First-principles data

With r²SCAN+rVV10, we obtain for the etch step (*O)3SiH + H2O(g) → (*O)2SiH(OH) + *OH (H2O breaking the Si-O back bond) on α-cristobalite SiO2(101) with 4.9 single Si-OH groups per nm² (surface unit cell of 1.63 nm²) a d_Si-O (new bond, product) of 1.64 Å and a d_O-H (new bond, product) of 0.97 Å.